First-principles data

compound & symmetry & case & theory & configuration coordinate displacement ΔQ for the 0/-1 transition [amu^½ Å] & largest atom displacement on changing charge state, 0/-1 [angstrom] \\
\hline
4H-SiC & P63mc & F on C's site next to a vacancy of C, on the quasi-cubic site of C and the quasi-cubic site of C, net spin 1 μB at charge 0 and 0 μB at charge -1 & HISS & 5.02 & 0.82 \\